PET-MAD-S 1.6 (machine-learned potential) gives a neutral Sb interstitial in LiCaSb (space group Pnma) (24-atom cell, from the pure elements) a formation enthalpy of 3.11 eV.
MACE-MPA-0 (machine-learned potential) gives a neutral Rb vacancy in Rb2MnHgCl6 (space group R-3) (30-atom cell, from the pure elements) (remark: not the ground state) a formation enthalpy of 3.75 eV.
SevenNet-0 (machine-learned potential) gives a neutral O interstitial in Ac3O4I (space group P4/mmm) (32-atom cell, from the pure elements) a formation enthalpy of -0.16 eV.
OFR2 gives the V_Al⁰ defect (site 1 of 6) in trigonal Ir₃RhAl₆ (space group P3m1) (30-atom supercell, referenced to the pure elements) a formation enthalpy of 3.29 eV.
r2SCAN predicts that the V_Zn⁰ defect in cubic Y₄ZnSe₃ (space group Pm3̄m) (32-atom supercell, referenced to the pure elements) (remark: doubtful: the k-mesh, or the interpolation on it, may be too coarse) has a formation enthalpy of 1.16 eV.
PBEsol predicts that the Cᵢ⁰ defect in tetragonal Ag₁₂Zn₃Al (space group P4/mmm) (32-atom supercell, referenced to the pure elements) has a formation enthalpy of 3.35 eV.
HSE06 gives the V_Ba⁰ defect in hexagonal BaPdTe (space group P6₃/mmc) (24-atom supercell, referenced to the pure elements) (remark: doubtful: it includes the strain energy of another functional's geometry) a formation enthalpy of 4.19 eV.
r2SCAN predicts that the V_Mo⁰ defect (site 1 of 2) in hexagonal Nb₂Mo₃N₅ (space group P6̄m2) (40-atom supercell, referenced to the pure elements) has a formation enthalpy of -0.17 eV.
LDA predicts that the Ti_Zn⁰ defect (next to 4 Ni and 8 Zn) in tetragonal Ti₂NiZn₅ (space group I4/mmm) (32-atom supercell, referenced to the pure elements) (remark: doubtful: it includes the strain energy of another functional's geometry) has a formation enthalpy of -0.12 eV.
r2SCAN predicts that the V_S⁰ defect (4-fold site) in rhombohedral Fe₃S₈ (space group R3̄) (supercell size: 33 atoms, chemical potential limit: S-rich) (remark: doubtful: it includes the strain energy of another functional's geometry) has a formation enthalpy of 3.17 eV.
SevenNet-0 (machine-learned potential) predicts that the V_Zn⁰ defect (site 1 of 3) in orthorhombic MgZn₆O₇ (space group Imm2) (28-atom supercell, referenced to the pure elements) has a formation enthalpy of 5.59 eV.
HSE06 predicts that the V_Zr⁰ defect in hexagonal Zr₂Cr₃Si (space group P6₃/mmc) (36-atom supercell, referenced to the pure elements) (remark: doubtful: it includes the strain energy of another functional's geometry) has a formation enthalpy of 3.68 eV.